Within HSE, Be_Si–B_C in 4H-silicon carbide (4H polytype, charge -2, spin 1/2, on the hexagonal site of Si and the quasi-cubic site of C, about Cs symmetry, nucleus: Si with 3 C at 1.89 to 1.91 Å and 1 B at 1.91 Å, 1.91 Å from the atom with the most spin) is found to have a Voronoi spin population of the atom of 0.017 electrons, a s-projected spin magnetization within the atom's PAW sphere of -0.002 electrons, a p-orbital spin population in the atom's PAW sphere of -0.004 electrons and a d-projected spin magnetization within the atom's PAW sphere of 0.009 electrons.

Within PBEsol on r2SCAN+rVV10 geometries, a polar Pca2_1 HfO2(111) slab between the (0001) faces of two ruthenium electrodes shorted together (6 cation planes thick, hcp Ru strained to fit the film, abrupt single-domain model, polarization counted from cubic fluorite, with 1/2 H added for each outermost cation at its top interface, polarized toward the top interface) (remark: the same calculation in HSE06 missed its lab check) is found to have an electron SBH at the interface on the tail side of the polarization vector of 1.82 eV, an electron barrier height for polarization directed toward the interface of 1.92 eV, a hole barrier height for polarization directed away from the interface of 2.56 eV and a Schottky barrier for holes ΦBp (P toward the contact) of 2.46 eV.

Within r2SCAN+rVV10 with PBEsol's Born charges and ε∞, a rutile-based superlattice of TiO2 and ZrO2 layered parallel to the (101) plane (1 and 3 cation planes in turn, stress-free, space group Pc, the ideal rutile cell's axes, single domain at 0 K and fixed strain) (remark: this method missed its lab check; the cell is polar, so this may be a frozen ferroelectric's response; undoped rutile TiO2 comes out much too soft) is found to have a relative permittivity perpendicular to the layers, evaluated between ±1 MV/cm of 42.7, an induced P at 1 MV/cm across the layers, stiffer sense of 3.68 μC/cm2, an energy density stored at 1 MV/cm normal to the layers, in the stiffer sense of 1.84 J/cm³, a polarization response to 1 MV/cm along the superlattice normal, in the softer sense of 3.70 μC/cm2 and a dielectric energy density at 1 MV/cm normal to the layers, softer field direction of 1.84 J/cm³.

Within HISS, H_i–V_O in α-quartz silicon dioxide (total magnetization (μB): 0 for q = +3, 1 for q = +2) (remark: one charge is never the lowest (negative U); the pair isn't bound at some charges; an unsure charge correction; such values missed their lab check) is found to have a PL FWHM (0 K, hole capture, initial charge +2) of 0.68 eV.

The reaction Zr(CH3CN)2* + 4 F* → Zr vacancy + ZrF4(CH3CN)2(g) at a top Zr atom (originally bonded to 6 F) on β-ZrF4(100) (1.54 nm² cell) was studied in HSE06-D3(BJ)//r2SCAN+rVV10 (remark: not checked against measurements), where its E_des(etch product) equals 4.29 eV.

[Cr(C6H5O2)(H2O)4]2+ (solvent: water) (octahedral, quartet, ligand bound by 1 phenolic O and 1 phenolic OH, protonated at coordinated phenolic O; ligand, in any protonation state: catecholate) was studied in B3LYP-D4/C-PCM with 12 explicit outer waters, where its mean bond length from Cr to the ligand's phenolic O equals 1.957 Å, its mean bond length from Cr to the ligand's phenolic OH equals 2.006 Å, its average Cr–O distance to the coordinated water molecules equals 2.006 Å, its number of H-bonds donated to outer-shell waters equals 9 and its nHB accepted from outer-shell waters equals 3.

One H2O molecule in ZrSiO4 glass was studied in transition-state theory on r2SCAN on r2SCAN+rVV10 geometries (remark: not checked against measurements; a learned potential made the glass; for the intact gas, which may also react with the glass; uncertain by an order of magnitude or more; a real film may be far more permeable; in some cells one of the path's saddles is unconfirmed, so the barrier may be too low, or a lower path may be missing), where its base-10 logarithm of the dilute-gas permeability P in mol/(m s Pa) at 200 °C, median across 5 cells equals -24.7, its base-10 logarithm of the dilute-gas permeability P in mol/(m s Pa) at 400 °C, median across 5 cells equals -22.1 and its base-10 logarithm of the dilute-gas permeability P in mol/(m s Pa) at 900 °C, median across 5 cells equals -19.3.

Mn substituting for Y in bixbyite yttrium oxide (charge -1, spin 5/2, on the Y site with 6 O at a mean 2.28 Å, about S6 symmetry) was studied in HSE, where its total net spin on manganese atoms equals 4.72 electrons, its total net spin on oxygen atoms equals 0.26 electrons and its total net spin on yttrium atoms equals 0.02 electrons.

Within r2SCAN+rVV10, a bilayer of MoSSe (Se-Mo-S from the bottom) on MoSSe (S-Mo-Se from the bottom) with its upper layer shifted 1/6 of the cell's long diagonal from AbA AbA stacking (under a vertical pressure of 2 GPa, sites lettered from the bottom, anions in capitals, AbA BcB is at 1/3) (remark: not checked against measurements) is found to have an enthalpy relative to AbA BcB stacking of 75.46 meV per unit cell, a vdW gap d_vdW (atomic plane to atomic plane) of 3.394 Å and a Δφ (electrostatic potential in vacuum, above minus below) of -10.4 mV.

solid Mn(C2H12B2N)2 (C2H12B2N has SMILES [BH3-][N+]([BH3-])(C)C) (4 formula units per primitive cell of the I-42d molecular crystal) was studied in rev-vdW-DF2 (remark: this method missed its lab check on differences between like compounds; melting and decomposition are ignored; this method overstates metal-organics' vapor pressures, on average over tenfold; this functional's sublimation energies depend on the pseudopotentials), where its log10 of the vapor pressure in Pa at 25 °C equals -1.4, its log10 of the vapor pressure in Pa at 50 °C equals -0.1, its log10 of the vapor pressure in Pa at 100 °C equals 1.9, its log10 of the vapor pressure in Pa at 150 °C equals 3.5 and its T_sub(P_vap = 1 Torr) equals 379 K.

Within r²SCAN, an O atom (bonded to 1 Ga and 2 Zn; 3.54 Å from the defect) at an O vacancy (charge 0; the missing O was bonded to 2 Ga and 1 Zn; nearest metals Ga at 1.5 Å, Ga at 1.6 Å, Zn at 2.4 Å, Ga at 3.3 Å and Zn at 3.5 Å) in In-Ga-Zn oxide (amorphous, 1:3:6 metal atomic ratio) (remark: not checked against measurements; a learned potential made the glass; with the core hole its sign may differ) is found to have an initial-state O 1s binding energy relative to the average for oxygen in the defect-free film of 0.03 eV and an initial-state O 1s core-level shift (CLS) from the same atom's binding energy in the pristine structure of 0.21 eV.

The band of the antisymmetric N-H stretch of weakly hydrogen-bonded NH2 bonded to Hf and Si (mixed with the N-H stretch of weakly hydrogen-bonded NH bonded to two Si; one mode per cell) at the reacting site after the step N-H* + Hf(NMe2)4 → N-Hf(NMe2)3* + HNMe2 on β-Si3N4(0001) with NH2 and NH coverages of 6.0 and 6.0 nm⁻² (1.5 nm² surface cell) was studied in GGA-PBEsol (remark: not checked against measurements; the product may have lower forms), where its infrared band strength per cell for out-of-plane polarisation equals 1.7 km/mol.

barium fluoride (BaF2) (space group No. 225) (fluorite phase, (001)[110] shear deformation with the remaining strain components free to relax) was studied in HSE06 on r2SCAN geometries (remark: the same calculation in r2SCAN missed its lab check; in r2SCAN an instability sets in before the peak), where its ideal shear strength τ_max (estimated at the strain where the r2SCAN stress peaks) equals 5.03 GPa.

the surface reaction Si2H6* + I* ⟶ SiH3SiH2* + HI* over Si-terminated Mo3Si(110) with 5.9 nm⁻² of preadsorbed I (supercell area of 1.35 nm²) was studied in rev-vdW-DF2 (remark: this method missed its lab check on clean surfaces' barriers; the barrier may be too high, as the path starts above the reactants' lowest state; the layer rearranges into a higher form than its reference, and a lower one may exist; it binds differently on the clean surface), where its change in transition-state energy from the clean surface, with both energies relative to the gas equals 2.55 eV.

Within r²SCAN, N_As–Ga_As in gallium(III) arsenide (GaAs) (lowest formation energy configuration for each q) is found to have a trace of the relaxation volume tensor for q = -1, EF at the VBM of -25.4 Å3, a V_rel (q = -1, EF = CBM) of -43.1 Å3, a lower bound over defect orientations of the formation energy change per unit tensile biaxial strain in the (001) plane, charge -1, Fermi level at VBM of 89 meV/%, a (dE_f/dε_∥)_max over orientations, (001) biaxial strain, tension positive, q = -1, EF = E_VBM of 153 meV/%, a strain derivative of the defect formation energy for uniaxial stress along [110] (tensile strain positive), charge state -1, EF at the VBM, minimum over defect orientations of 38 meV/% and a maximum strain derivative of the defect formation energy over orientations, uniaxial tension along [110], charge state -1, Fermi level at the VBM of 77 meV/%.

a short-circuited metal-insulator-metal stack (metal: Pt(111), insulator: wurtzite Al0.67Sc0.33N(0001)) (8 cation planes, ordered alloy with zigzag chains of the minority cation, fcc Pt strained to the film, abrupt single-domain model, first metal plane of the top electrode replaced by Ti, polarization pointing away from the top interface) was studied in r2SCAN+rVV10 (remark: not checked against measurements; an electrode reconstructed), where its ΔΦBn at the top interface vs. the unmodified interface equals -1.33 eV.

Within B2GP-PLYP-D3(BJ)//ωB97X-D3(BJ), the gas-phase ion-pair formation e⁻ + Hf(NMe2)3(OSiH3) → Hf(NMe2)2(OSiH3)⁺ + NMe2⁻ + e⁻ (remark: not checked against measurements) is found to have a thermochemical threshold at 0 K of 9.32 eV.

Within a collision-limit estimate on PBE0-D3(BJ), the gas-phase reaction Mo(PF3)3 → Mo(PF3)2 + PF3 (remark: not checked against measurements; a ground state's spin is unsure) is found to have a maximum possible log10 k∞ at 400 °C, k∞ in s⁻¹ of 0.1.

Within ωB97M-V/SMD//B3LYP-D4, the HCl-assisted oxidation by H2O2 in water of the Ge-Si bond in a GeH(SiH3)(OH)-SiH3 cluster representing SiGe (multi-step oxidation pathway, 3 extra explicit waters, 1 mol L⁻¹ pre-associated etchant) (remark: this method missed its lab check; ωB97M-V's barriers for Ge and SiGe are far above those from measured etch rates) is found to have a ΔE‡_elec(gas) contribution to ΔG‡ (25 °C) of 11.4 kJ mol⁻¹, a solvation part of ΔG_act (continuum model, T = 25 °C) of 13.9 kJ mol⁻¹, a contribution of the zero-point energy change to the free energy of activation at 25 °C of 6.0 kJ mol⁻¹, a finite-temperature enthalpy correction to the Gibbs free energy barrier (without ZPVE) at 25 °C of -2.8 kJ mol⁻¹ and an activation entropy term −TΔS‡ at 25 °C of 60.0 kJ mol⁻¹.

A Zn atom (bonded to 4 O; 3.43 Å from the defect) at an O vacancy (charge 0; the missing O was bonded to 3 Ga; nearest metals Ga at 1.6 Å, Ga at 1.7 Å, Zn at 3.4 Å, Zn at 3.4 Å and Ga at 3.5 Å) in a-GaZnO (Ga:Zn = 2:1) was studied in LAK on r2SCAN geometries (remark: such values missed their lab check; a learned potential made the glass; includes a lasting rearrangement of the glass), where its C_Q (e²qQ/h) of ⁶⁷Zn equals -15.0 MHz.

Within TASK, missing O atom with Se added, near the boundary of amorphous SiO2 on amorphous InGaZnO4 (within non-crystalline InGaZnO4, 1.3 Å from interface no. 1) (remark: one site in one model; the glass itself may hold the carrier; the passivant doesn't stay bonded at the defect; includes a wider rearrangement of the stack; an unsure charge correction; the same calculation in HSE06 missed its lab check) is found to have an Et − Ev (+6/+4), a-InGaZnO4 of 0.48 eV.

Within RPBE//r2SCAN+rVV10, the reaction O-TiCl3* + H2O → O-TiCl2(OH)* + HCl (co-reactant's ligand exchange; following O-H* + TiCl4 → O-TiCl3* + HCl; the grafted Ti is bonded to two O of the surface) on monoclinic HfO2(-111) bearing 2.3 terminal OH and 2.3 bridging OH per nm² (hydroxylated) (cell area 1.31 nm²) (remark: r2SCAN+rVV10 missed its lab check on barriers; a higher saddle may lie on the way; the barrier may be largely the molecule's release from another site; the path ends above the lowest product, and the step's own rise may be far lower; the saddle covers only part of the step) is found to have an overall kinetic barrier (largest E_later − E_earlier over all pairs of states, counting desorption) of 1.13 eV.

An ordered monolayer of the thiol C12H26S (R-SH → RS* + ½ H2, R = dodecyl) on bare TiC(100) (5.36 molecules per nm², 1 per cell) was studied in r2SCAN+rVV10 on rev-vdW-DF2 geometries (remark: this kind of calculation missed its lab check; such changes were mostly too negative), where its work function shift relative to the uncoated surface equals -2.22 eV.

Within HSE06 on r2SCAN geometries, Tl-substituted 4H-SiC (P63mc, 2.78% of C atoms replaced, dopant density 1.3×10²¹ cm⁻³) (periodically repeated neutral dopants, h site coordinated by 4 Si, r2SCAN lattice constants of the pristine host, site symmetry 3m, no SOC) (remark: not checked against measurements; another form is close in energy, and other methods may prefer it) is found to have a calculated first moment of the majority-spin Tl p-derived in-gap band, measured from the VBM of 1.17 eV, a calculated minimum energy of the majority-spin Tl p impurity band in the band gap, measured from the valence-band edge of 1.01 eV, a calculated maximum energy of the majority-spin Tl p-derived gap states above the VBM of 1.34 eV, an electron filling of the majority-spin thallium p level in the bandgap of 100 % and a percentage of the majority-spin Tl p in-gap level residing on the Tl atom of 33 %.

Within optB88-vdW//rev-vdW-DF2, HCOO(ads) on Ru(0001) with an initial acetylacetonate coverage of 2.5 per nm² (1.59 nm² cell, acac: acetylacetonate) (remark: the same calculation in rev-vdW-DF2 missed its lab check on clean surfaces) is found to have a reaction energy to form it from the gases H2O, CH4 and H2 of 0.37 eV.

Within r2SCAN+rVV10, an O vacancy near the interface of monoclinic HfO2(001) on amorphous SiO2 (2.2 Å into the amorphous SiO2 from interface 1, total charge 0, reaction: among the atoms of Si-Si + NH3, a step that breaks Si-Si and N-H and forms Hf-O, Hf-N, Hf-O, Si-O and Si-H) (remark: one path at one site in one model; not checked against measurements) is found to have a reaction energy of -2.31 eV.

N on O's site next to Sc on Zr's site in monoclinic ZrO2 (space group P21/c) (charge +1, spin 1/2, on the O site with 3 Zr at a mean 2.09 Å, about C1 symmetry, nucleus: Zr with 6 O at 2.06 to 2.27 Å and 1 N at 2.25 Å, 2.25 Å from the atom with the most spin) was studied in PBEsol on HSE06 geometries (remark: the isotropic part is numerically unsure by about 3 MHz; the isotropic part lacks core polarization), where its a_iso(⁹¹Zr) equals 9.09 MHz.

Within optB88-vdW on rev-vdW-DF2 geometries, an ordered monolayer of the phosphonic acid C2H7O3P (R-PO(OH)2 → RPO3H* + H*, R = ethyl, H* on a surface anion) on bare AlN(10-10) (remark: not checked against measurements; a small difference, which magnifies errors; at one density or more, protons moved, so the layer isn't quite the equation's product) is found to have an incremental reaction energy per added molecule (2.59 → 3.24 nm⁻², negative if exothermic) of -7.5 eV.

V_N–S_N in gallium(III) nitride (GaN) (total magnetization (μB): 0 for q = +2, 1 for q = +1) was studied in HSE (remark: the pair isn't bound at some charges; such values missed their lab check), where its PL FWHM (0 K, hole capture, initial charge +1) equals 0.39 eV.

Within r2SCAN+rVV10, the band of the symmetric Si-C stretch of CH3 bonded to Si (mixed with the symmetric Si-O stretch of O bonded to two Si; the lower in wavenumber of 2 such; one mode per cell) at the reacting site after the step O-H* + SiMe3(NMe2) → O-SiMe3* + HNMe2 on Si0.5Ge0.5(100), dimers OH-terminated on Si and H-terminated on Ge, alternating sides along the row (1.2 nm² surface cell) (remark: one random arrangement of the alloy; the product may have lower forms) is found to have a harmonic vibrational frequency of 575 1/cm and a harmonic frequency ω of the deuterated analog (D for H) of 527 1/cm.

the H abstraction step Mo(N(CH3)2)4* → Mo(CH3NCH2)(N(CH3)2)3* + H* on molybdenum(110) at a CH3 precoverage of 5.7 nm⁻² (supercell area of 1.75 nm²) was studied in rev-vdW-DF2 (remark: this method missed its lab check on clean surfaces' barriers), where its forward activation barrier from the adsorbed reactant equals 0.29 eV and its change in transition-state energy from the clean surface, with both energies relative to the gas equals 3.27 eV.

Mg_Al–Mg_Al in theta-aluminum oxide (charge +1, spin 3/2, on the Al site with 4 O at a mean 1.77 Å and the Al site with 6 O at a mean 1.93 Å, about C1 symmetry, nucleus: O with 3 Al at 1.78 to 1.96 Å, 4.84 Å from the atom with the most spin) was studied in PBEsol on HSE06 geometries, where its Fermi contact hyperfine coupling a_iso of ¹⁷O equals -8.82 MHz, its ¹⁷O dipolar hyperfine coupling T (A∥ = a_iso + 2T) equals -11.9 MHz, its nuclear quadrupole coupling constant of ¹⁷O equals -0.71 MHz and its Voronoi spin population of the atom equals 0.222 electrons.